First-principles data

r2SCAN+rVV10//rev-vdW-DF2 run on the reaction Ru(Me-amd)2(CO)2* → Ru(CH3NC(CH3)NCH2)(Me-amd)(CO)2* + H* on Ru(0001) precovered with 15.7 Zn per nm², 1.59 nm² cell, Me-amd: N,N'-dimethylacetamidinate (remark: the same calculation in rev-vdW-DF2 missed its lab check on clean surfaces' barriers; the clean surface was searched harder than the layer; it binds differently on the clean surface) finished: transition-state energy relative to that on the clean surface, both referenced to the gas phase = 5.59 eV
transition-state theory with Eckart tunneling on ωB97M-V//ωB97X-D3(BJ) run on gas-phase reaction NbF₄I + HI → NbF₃I₂ + HF (remark: this method missed its lab check on rates) finished: log10 of the per-collision reaction probability at 100 °C in the high-pressure limit = -10.7, log10 of the per-collision reaction probability at 200 °C in the high-pressure limit = -9.4, log10 of the per-collision reaction probability at 300 °C in the high-pressure limit = -8.5, log10 of the per-collision reaction probability at 400 °C in the high-pressure limit = -7.8